1. HfTiMn₂ (Fm-3m, #225): r2SCAN unscreened free-electron (Drude) plasma energy 5.75 eV, lowest-energy plasmon 17.08 eV, αs (opaque sample) 42 %, T_lum (film thickness 10 nm) 41 %, average interband dielectric loss factor ε″ over the 800–2500 nm band 19
2. SrSnSb₂ (I4/mcm, #140): r2SCAN+rVV10 cell volume per atom 31.0 Å³ per atom
3. C₄₅H₂₇EuO₆ (P1, #1): r2SCAN+rVV10 mass per unit volume 1.68 g/cm^3
4. La₃Rh₂Cu₂Si₄ (Immm, #71): r2SCAN interband contribution to ε2 at 3 eV 11, interband contribution to ε2 at 5 eV 7.7
5. C₄H₁₀Hg₂O₆P₂ (P2₁/c, #14): r2SCAN+rVV10 shortest H–O distance 1.01 angstrom, shortest H–C distance 1.09 angstrom, shortest P–O distance 1.51 angstrom, shortest Hg–O distance 2.12 angstrom
6. ScNiRhSn (F-43m, #216): r2SCAN cell volume per atom 15.8 Å³ per atom
7. Y₂Fe₂Al (P4/mbm, #127): r2SCAN Fe–Fe nearest-neighbor distance 2.30 angstrom, shortest Fe–Al distance 2.79 angstrom, shortest Y–Fe distance 2.89 angstrom
8. Cd4AsTe2I (I-42m): r2SCAN+rVV10 electric field gradient Vzz at Cd 14.5 ×10²¹ V/m², EFG asymmetry parameter η at the Cd site 0.80, electric field gradient Vzz at As 0.89 ×10²¹ V/m², EFG asymmetry parameter η at the As site 0.00, absolute value of the nuclear quadrupole coupling constant of arsenic 6.72 MHz, position of the highest-frequency peak in the arsenic NQR spectrum 3.36 MHz
9. CaTiGeO₅ (C2/c, #15): r2SCAN elastic tensor component C11 180 GPa, elastic tensor component C12 75.2 GPa, elastic tensor component C13 61.7 GPa, elastic tensor component C22 279 GPa, elastic tensor component C23 85.1 GPa, elastic tensor component C33 245 GPa
10. NaCa2BiCl8 (P2/m): r2SCAN+rVV10 electron effective mass along [101] 0.37 m0, electron effective mass along an axis tilted 2 degrees from [10−1] 25 m0
11. YRuSi₂ (P2₁/m, #11): r2SCAN density of electronic states at εF 0.37 per eV per atom
12. Y2Ni15Ir2 (R-3m): r2SCAN density of electronic states at εF 0.94 per eV per atom
13. Hf₄BN₃ (Pm-3m, #221): r2SCAN mean Bader charge on hafnium atoms 1.98 e, mean Bader charge on boron atoms -2.00 e, mean Bader charge on nitrogen atoms -1.97 e
14. Li₂CaGeSe₄ (I-42m, #121): r2SCAN shortest Ge–Se distance 2.35 angstrom, shortest Li–Se distance 2.55 angstrom, shortest Ca–Se distance 3.21 angstrom
15. Cs₂Nb₄O₁₁ (Imma, #74): r2SCAN me* (DOS) 3.5 m0, Nc at 300 K 1.6e+20 cm^-3, gap to the next-higher conduction band 0.00 eV, mh* 9.1 m0, density-of-states mass md* for holes 12 m0, VB effective density of states at 300 K 1.1e+21 cm^-3
16. Na₄LiNi₅O₁₀ (C2/m, #12): r2SCAN+U effective mass of electrons 3.00 m0
17. Ba2Al3O6F (P-1): r2SCAN E_f -3.43 eV atom⁻¹
18. LaNiCu₄ (P-6m2, #187): r2SCAN copper 3d occupation number per atom 9.7, centroid of the occupied Cu 3d PDOS (EF = 0) -3.28 eV
19. Y3Mg2RuIr2Zn (Amm2), 193Ir Mössbauer spectrum: r2SCAN δIS (Ir, rel. to Ir metal) 2.21 mm/s
20. In₂TiTa₂S₆ (C2/m, #12): r2SCAN absolute value of the nuclear quadrupole coupling constant of titanium 13.3 MHz, position of the highest-frequency peak in the titanium NQR spectrum 2.60 MHz, electric field gradient Vzz at Ta 8.86 ×10²¹ V/m², EFG asymmetry parameter η at the Ta site 0.03, absolute value of the nuclear quadrupole coupling constant of tantalum 679 MHz, position of the highest-frequency peak in the tantalum NQR spectrum 146 MHz
21. BaLaIn (P4/nmm, #129): r2SCAN absolute value of the nuclear quadrupole coupling constant of lanthanum 19.8 MHz, position of the highest-frequency peak in the lanthanum NQR spectrum 4.24 MHz, electric field gradient Vzz at In 6.26 ×10²¹ V/m², EFG asymmetry parameter η at the In site 0.00, absolute value of the nuclear quadrupole coupling constant of indium 117 MHz, position of the highest-frequency peak in the indium NQR spectrum 19.5 MHz
22. C₁₁H₁₆N₆O₆ (P-1, #2): r2SCAN+rVV10 energy above the convex hull 101 meV per atom, E_coh per atom 4.80 eV atom⁻¹, mass per unit volume 1.58 g/cm^3
23. ScHf₂Ni₄Ge₄ (Immm, #71): r2SCAN Drude plasma energy ħΩ_p 2.41 eV, vF,rms 2.45 ×10⁵ m/s, ρ0 × λ 25.0 ×10⁻¹⁶ Ω m², minimum unscreened plasma frequency 1.84 eV, max. plasma freq. 2.65 eV, product of resistivity and electron mean free path along the most favourable axis 20.3 ×10⁻¹⁶ Ω m²
24. Sr₂Mg₃Ga₂ (C2/m, #12): r2SCAN Drude plasma energy ħΩ_p 4.04 eV, vF,rms 5.83 ×10⁵ m/s, ρ0 × λ 18.8 ×10⁻¹⁶ Ω m², minimum unscreened plasma frequency 2.98 eV, max. plasma freq. 4.77 eV, product of resistivity and electron mean free path along the most favourable axis 14.9 ×10⁻¹⁶ Ω m²